Calculated properties

crystal  symmetry  case  functional  remark  result
reaction cyclo[CH2CH2CH2CH2CH2CH]* → cyclo[CH2CH2CH2CH2CHCH]* + H* on Si-terminated TiSi(210) (axes b < c < a)  -  -  RPBE//rev-vdW-DF2  -  forward activation barrier from the adsorbed reactant 0.78 eV
HfO2(-111) (monoclinic, fluorinated surface, 18.3 F/nm²)  -  ligand transfer F* + BCl3 → Cl* + BFCl2, which hands Cl to a top Hf atom (originally bonded to 5 F and 3 O), simulation cell with a 1.31 nm² cross-section parallel to the surface  rev-vdW-DF2//r2SCAN+rVV10  not checked against measurements; a surface atom is also pulled from its site; the product has a lower form; the starting site has a lower form; the surface is metastable, as it has a lower form  ΔE (separated reactants → separated products) 0.14 eV; energy change on desorption of the gaseous product 0.38 eV
CH2OH_ads on molybdenum (111)  -  -  rev-vdW-DF2  -  smallest bond length between C of the adsorbate and Mo of the surface 2.25 Å; smallest bond length between O of the adsorbate and Mo of the surface 2.26 Å; longest C–H bond in the adsorbed species 1.14 Å; intra-adsorbate C–O bond length 1.49 Å; intra-adsorbate O–H bond length 0.99 Å
amorphous InGaZnO4 (cooled at 3 K/ps)  -  Zn atom (bonded to 4 O; 2.72 Å from the defect) at an O vacancy holding one H (charge -1; as H on metal; the missing O was bonded to 1 In, 1 Ga and 2 Zn; nearest metals Ga at 1.2 Å, Ga at 1.7 Å, Ga at 2.8 Å, Zn at 3.0 Å and In at 3.3 Å)  DFT (r2SCAN)  not checked against measurements; a learned potential made the glass; it may ionize in a larger cell; metals trap two of the electrons, and in HSE06 such forms are almost never as stable as charge +1; without the cell's charged background, about 0.2 eV higher per unit of positive charge; with the core hole its sign may differ  Zn 1s binding energy shift without final-state effects, relative to the Zn average in the defect-free film 0.36 eV; initial-state Zn 1s core-level binding energy shift relative to the same atom in the defect-free structure 0.14 eV
(Be, Si)-codoped w-AlN with Be on 8.33% and Si on 8.33% of cation sites  -  relaxed lattice parameters and positions (zero stress), one Al40Be4Si4N48 SQS, no configurational averaging  DFT (LDA)  the same calculation in r2SCAN+rVV10 missed its lab check  piezoelectric coupling coefficient kt^2 7.3 %
symmetric cleavage of the isolated [GaH3]2 dimer into two neutral GaH3 units  -  -  CCSD(T)//ωB97X-D3(BJ)  not checked against measurements  D_0 1.04 eV
Xe/graphene (one Xe atom, pristine free-standing sheet)  -  -  rev-vdW-DF2 on r2SCAN+rVV10 geometries  r2SCAN+rVV10 missed its lab check on the few such cases measured; bonds of the sheet break open; partly strain, at r2SCAN+rVV10's lattice constant  energy at the top of the permeation barrier, measured from the gas-phase level 19.12 eV; energy barrier Eb for crossing the membrane from the physisorption well 19.27 eV
2L-HfS2 (antiparallel, AbC AcB → AbC BaC sliding)  -  out-of-plane pressure of 1 GPa, stacking labeled bottom to top, anions in uppercase  rev-vdW-DF2  not checked against measurements; sensitive to the choice of valence shells  shear domain wall energy (Frenkel-Kontorova model) 0.798 eV/nm; FK-model line energy of a tensile stacking boundary 1.240 eV/nm; tensile soliton width (Frenkel-Kontorova model) 6.12 nm
CH3CHCH2 adsorbed on Ni-terminated δ-Ni2Si(100) (axes b < a < c)  -  -  RPBE//rev-vdW-DF2  the same calculation in rev-vdW-DF2 missed its lab check  adsorption energy, with more negative values meaning stronger binding -0.62 eV; ΔE_form (ref. CH4(g) and H2(g)) 2.42 eV
clean Ru(0001)  -  reaction [C2H3O2]* + Ru(dmpd)2 → dmpd* + [C2H3O2]Ru(dmpd)* (Ru(dmpd)2 = bis(2,4-dimethylpentadienyl)ruthenium) at a full inhibitor layer of acetic acid (bound by AcOH → C2H3O2* + ½ H2; 7.6 per nm²), less one molecule per cell,, at a gas pressure of 10 Pa, in a 1.57 nm² simulation cell  transition-state theory on optB88-vdW//r2SCAN+rVV10  not checked against measurements; from a constrained structure, not a true saddle; the final products' energy is unknown; with estimated vibrations  base-10 logarithm of the per-site net rate in s⁻¹ at 150 °C, assuming no competing reactions -56.3; base-10 logarithm of the per-site net rate in s⁻¹ at 250 °C, assuming no competing reactions -46.1; base-10 logarithm of the per-site net rate in s⁻¹ at 350 °C, assuming no competing reactions -39.1
one adsorbed Ge atom on an Co(0001) substrate  -  -  r2SCAN+rVV10  this method missed its lab check on barriers  surface migration energy by the hopping mechanism, easiest direction 0.117 eV
wurtzite AlN  P63mc  interstitial Ta, charge +5, no free-carrier scattering, averaged over directions  PBEsol (partly with r2SCAN force constants) + T-matrix and Boltzmann transport  the same calculation in r2SCAN missed its lab check on dopants that give free carriers; the defect's scattering is probably a little low  lattice thermal conductivity (LTC) with 1 × 10^17 defects/cm^3 at T = 300 K 310 W m⁻¹ K⁻¹; κ_lat(300 K) at a defect concentration of 1×10¹⁸ cm⁻³ 288 W m⁻¹ K⁻¹; lattice thermal conductivity κl (300 K, 1e19 defects/cm³) 193 W m⁻¹ K⁻¹; lattice contribution to the thermal conductivity at 300 K with 1 × 10²⁰ defects per cm³ 64.1 W m⁻¹ K⁻¹